| crystal | case | theory | remark | reaction energy per pair of surface charges added to the bare film, consuming HF and releasing H₂O (negative = favorable) [eV] |
|---|---|---|---|---|
| free-standing (001) slab of polar orthorhombic (Pca21) ZrO₂ with 6 cation layers | polarization along c, 1 F⁻ adsorbed on the positive surface and 1 O replaced by F on the negative surface per 27 Å² cell | one-shot HSE06 on r²SCAN+rVV10 orbitals and geometries | not checked against measurements; rough, as the bare film leaves this phase | -1.104 |